gallium zinc oxide (amorphous, 1 Ga per 2 Zn), Ga atom (bonded to 4 O; to 5 O without the defect; 2.42 Å from the defect) at an O vacancy (charge 0; the missing O was bonded to 3 Ga; nearest metals Ga at 1.4 Å, Ga at 1.7 Å, Ga at 2.4 Å, Zn at 3.4 Å and Zn at 3.7 Å) / DFT (r2SCAN) (remark: such values missed their lab check; a learned potential made the glass; includes a lasting rearrangement of the glass) / nuclear quadrupole coupling constant C_Q of ⁷¹Ga: -21.8 MHz / η (EFG): 0.76
gallium zinc oxide (amorphous, 2 Ga per 1 Zn), Ga atom (bonded to 4 O; 2.94 Å from the defect) at interstitial H (charge -1; as a hydroxyl; nearest metals Zn at 2.3 Å, Ga at 2.4 Å, Zn at 2.9 Å, Ga at 2.9 Å and Ga at 3.1 Å) / HSE06 on r2SCAN geometries (remark: such values missed their lab check; a learned potential made the glass; metals trap two of the electrons; includes a lasting rearrangement of the glass) / nuclear quadrupole coupling constant C_Q of ⁷¹Ga: 14.2 MHz
indium gallium oxide (amorphous, 1 In per 2 Ga), Ga atom (bonded to 5 O; 3.63 Å from the defect) at an O vacancy holding one H (charge -1; as H on metal; the missing O was bonded to 3 Ga; nearest metals Ga at 2.0 Å, Ga at 2.0 Å, Ga at 2.6 Å, In at 3.2 Å and Ga at 3.3 Å) / LAK on r2SCAN geometries (remark: such values missed their lab check; a learned potential made the glass; metals trap two of the electrons, and in HSE06 such forms are almost never as stable as charge +1) / nuclear quadrupole coupling constant C_Q of ⁷¹Ga: -19.5 MHz
non-crystalline In–Ga–Zn oxide with [In]:[Ga]:[Zn] = 2:1:3, Ga atom (bonded to 4 O; 3.31 Å from the defect) at interstitial H (charge -1; as H on metal; nearest metals In at 1.8 Å, Zn at 2.4 Å, Zn at 2.5 Å, In at 2.8 Å and Zn at 3.0 Å) / DFT (r2SCAN) (remark: such values missed their lab check; a learned potential made the glass; usually not the lowest form at this charge) / nuclear quadrupole coupling constant C_Q of ⁷¹Ga: -12.6 MHz / η (EFG): 0.65
Ga2O3 (amorphous), Ga atom (with a share of the trapped electrons; neighbours O at 1.88, 1.89 and 1.95 Å; nearest metal Ga at 2.41 Å; 2.83 Å from the defect) at interstitial H (charge -1; as a hydroxyl; nearest metals Ga at 2.4 Å, Ga at 2.6 Å, Ga at 2.8 Å, Ga at 2.8 Å and Ga at 2.9 Å) / DFT (r2SCAN) (remark: such values missed their lab check; a learned potential made the glass; metals trap two of the electrons) / nuclear quadrupole coupling constant C_Q of ⁷¹Ga: 22.1 MHz / η (EFG): 0.77
gallium zinc oxide (amorphous, 1 Ga per 1 Zn), Ga atom (neighbours O at 1.82, 1.85 and 1.86 Å; H at 1.65 Å; nearest metal Zn at 3.03 Å; 1.65 Å from the defect) at an O vacancy holding one H (charge +1; as H on metal; the missing O was bonded to 2 Ga and 1 Zn; nearest metals Zn at 1.9 Å, Ga at 2.0 Å, Ga at 3.1 Å, Zn at 3.3 Å and Zn at 3.5 Å) / HSE06 on r2SCAN geometries (remark: such values missed their lab check; a learned potential made the glass) / nuclear quadrupole coupling constant C_Q of ⁷¹Ga: -9.8 MHz / η (EFG): 0.27
gallium zinc oxide (amorphous, 5 Ga per 1 Zn), Ga atom (bonded to 5 O; 3.54 Å from the defect) at an O vacancy holding one H (charge +1; as H on metal; the missing O was bonded to 2 Ga and 1 Zn; nearest metals Ga at 1.6 Å, Zn at 2.3 Å, Ga at 2.8 Å, Ga at 2.8 Å and Ga at 3.2 Å) / HSE06 on r2SCAN geometries (remark: such values missed their lab check; a learned potential made the glass) / nuclear quadrupole coupling constant C_Q of ⁷¹Ga: -17.3 MHz
indium gallium oxide (amorphous, 1 In per 5 Ga), Ga atom (bonded to 4 O; 2.46 Å from the defect) at interstitial H (charge -1; as a hydroxyl; nearest metals Ga at 2.5 Å, Ga at 2.5 Å, Ga at 2.6 Å, Ga at 2.6 Å and Ga at 2.9 Å) / DFT (r2SCAN) (remark: such values missed their lab check; a learned potential made the glass; metals trap two of the electrons, and in HSE06 such forms are almost never as stable as charge +1; includes a lasting rearrangement of the glass) / nuclear quadrupole coupling constant C_Q of ⁷¹Ga: 30.1 MHz / η (EFG): 0.37
non-crystalline In–Ga–Zn oxide with [In]:[Ga]:[Zn] = 1:4:1, Ga atom (bonded to 4 O; 3.05 Å from the defect) at an O vacancy with one H 2.5 Å away (charge +1; as H on metal; the missing O was bonded to 3 Ga; the metals nearest to the vacant site are Ga at 1.8 Å, Ga at 2.2 Å, Ga at 2.3 Å, Zn at 2.8 Å and Ga at 3.1 Å) / HSE06 on r2SCAN geometries (remark: such values missed their lab check; a learned potential made the glass) / nuclear quadrupole coupling constant C_Q of ⁷¹Ga: -14.7 MHz
amorphous In-Ga oxide (In:Ga = 1:1), Ga atom (bonded to 4 O; 2.97 Å from the defect) at interstitial H (charge +1; as a hydroxyl; nearest metals In at 2.7 Å, In at 2.7 Å, In at 2.8 Å, Ga at 3.0 Å and Ga at 3.4 Å) / LAK on r2SCAN geometries (remark: such values missed their lab check; a learned potential made the glass) / nuclear quadrupole coupling constant C_Q of ⁷¹Ga: 17.4 MHz
amorphous In-Ga-Zn oxide (In:Ga:Zn = 2:3:1), Ga atom (bonded to 5 O; 3.78 Å from the defect) at interstitial H (charge -1; as H on metal; nearest metals Zn at 1.7 Å, Zn at 2.0 Å, In at 2.4 Å, In at 2.8 Å and Ga at 3.6 Å) / HSE06 on r2SCAN geometries (remark: such values missed their lab check; a learned potential made the glass; usually not the lowest form at this charge; includes a lasting rearrangement of the glass) / nuclear quadrupole coupling constant C_Q of ⁷¹Ga: -13.1 MHz
amorphous InGaZnO4 (cooled at 3 K/ps), Ga atom (bonded to 5 O; 3.74 Å from the defect) at interstitial H (charge +1; as a hydroxyl; nearest metals In at 2.6 Å, In at 2.6 Å, In at 2.6 Å, Zn at 2.7 Å and Zn at 3.0 Å) / LAK on r2SCAN geometries (remark: such values missed their lab check; a learned potential made the glass) / nuclear quadrupole coupling constant C_Q of ⁷¹Ga: -15.7 MHz